First-principles data

With GGA-PBEsol, we obtain for Zr3SiO8 [P-43m] (+2.4% [110] uniaxial strain) an elastic strain energy of 4.290 meV atom⁻¹ and an axial stress under uniaxial loading (tensile positive) of 5.606 GPa.
Calculations on CoNi4Si10 [I4/m] (-1% biaxial strain in the (001) plane) with GFN1-xTB (tight binding) yield an elastic strain energy of 1.952 meV atom⁻¹ and a half-trace of the in-plane stress tensor (compression negative) of 1.051 GPa.
Calculations on Ti2GaAl [Cmmm] (+0.75% [010] uniaxial strain) with PET-OMat-S (machine-learned potential) yield an elastic strain energy of 0.323 meV atom⁻¹ and an axial stress under uniaxial loading (tensile positive) of 0.889 GPa.
With MEAM (force field), we obtain for MnFe2Ni9 [Cmmm] (-1.5% (001) biaxial strain, out-of-plane dimension fixed) an elastic strain energy of 6.676 meV atom⁻¹ and a half-trace of the in-plane stress tensor (compression negative) of -6.574 GPa.
With Stillinger-Weber (force field), we obtain for ZnTe [F-43m] (+3.6% biaxial strain in the (001) plane, other dimensions held) an elastic strain energy of 26.27 meV atom⁻¹ and a half-trace of the in-plane stress tensor (compression negative) of 3.998 GPa.
With MACE-MPA-0 (machine-learned potential), we obtain for wurtzite ZnS [P63mc] ((0001) plane strained biaxially by -2.4%) an elastic strain energy of 11.30 meV atom⁻¹ and a half-trace of the in-plane stress tensor (compression negative) of -3.876 GPa.
With SevenNet-l3i5 (machine-learned potential), we obtain for HCrO2 [Pm] (-1.2% [001] uniaxial strain) (remark: doubtful) an elastic strain energy of 0.517 meV atom⁻¹ and an axial stress under uniaxial loading (tensile positive) of -1.513 GPa.
With MACE-MPA-0+D3(BJ) (machine-learned potential), we obtain for BaCaSb4O12 [P-31m] (+0.8% biaxial strain in the (0001) plane) an elastic strain energy of 1.686 meV atom⁻¹ and a half-trace of the in-plane stress tensor (compression negative) of 2.276 GPa.